First-principles data

Task: estimate the ωB97X-D3(BJ) result for gaseous MoBr2(CO)4⁻ (doublet, anion of: dibromotetracarbonylmolybdenum).
Answer: minimum C-Mo-C angle 86 degrees and θ<sub>max</sub>(C–Mo–C) 175 degrees